CoOSeZn (P3m1) | GGA-PBEsol (remark: doubtful) | DOS within ~0.2 eV of E_F: 0.585 states/eV per atom
TaFe2 (Fd-3m) | r²SCAN | DOS within ~0.2 eV of E_F: 0.983 states/eV per atom | near-E_F spin polarization: 35.50 % | maximum site-projected spin moment: 2.331 μB
CoNiSi2 (Pmn21), +1.12% shear, axes [001] and [010] | r²SCAN+rVV10 | DOS within ~0.2 eV of E_F: 0.301 states/eV per atom
ThSi (Pm-3m) | GGA-PBEsol | DOS within ~0.2 eV of E_F: 1.431 states/eV per atom | ⟨v_F⟩: 3.752 10⁵ m/s | relative total energy (Pnma phase taken as zero): 299.7 meV atom⁻¹
Si2TiZr (Pmmm), 8 GPa | GGA-PBEsol (remark: doubtful: the k-mesh, or the interpolation on it, may be too coarse) | DOS within ~0.2 eV of E_F: 0.491 states/eV per atom | ⟨v_F⟩: 5.094 10⁵ m/s
Pb4As (I4/mmm), +3% shear strain between [100] and [001] | GGA-PBE | DOS within ~0.2 eV of E_F: 0.491 states/eV per atom | strain energy E_s: 1.503 meV atom⁻¹ | shear stress σ_s: 0.490 GPa
ISbSn2 (P-6m2) | GGA-PBEsol | DOS within ~0.2 eV of E_F: 0.175 states/eV per atom | ⟨v_F⟩: 6.443 10⁵ m/s | VRH Poisson's ratio: 0.299 | polycrystalline longitudinal sound velocity: 3.024 km/s | isotropic aggregate V_S: 1.618 km/s | elastic Debye temperature θ_D: 168.2 K
B3N4Sb (Pmm2), in the AlB3N4 lattice | LDA | DOS within ~0.2 eV of E_F: 0.364 states/eV per atom
Al4Ba (I4/mmm) | r²SCAN+D4 | DOS within ~0.2 eV of E_F: 0.243 states/eV per atom
Ba2O6RuTi (P4/mmm), in the Sr2TiRuO6 lattice | GGA-PBEsol | DOS within ~0.2 eV of E_F: 0.368 states/eV per atom
PdPtSe2 (R3m), in the PdPtTe2 lattice | optB88-vdW | DOS within ~0.2 eV of E_F: 0.706 states/eV per atom | ⟨v_F⟩: 4.537 10⁵ m/s
bcc W | GGA-PBE | DOS within ~0.2 eV of E_F: 0.449 states/eV per atom | ⟨v_F⟩: 7.863 10⁵ m/s | Voigt–Reuss–Hill shear modulus: 149.8 GPa | isotropic Young's modulus in the Voigt–Reuss–Hill (VRH) scheme: 386.1 GPa | c11: 514.4 GPa | c12: 198.9 GPa; vs lab value: shear modulus = 157 GPa (polycrystal, 298 K), Young's modulus = 390 GPa (fiber), C11 = 501 GPa (bcc), C12 = 205 GPa (bcc)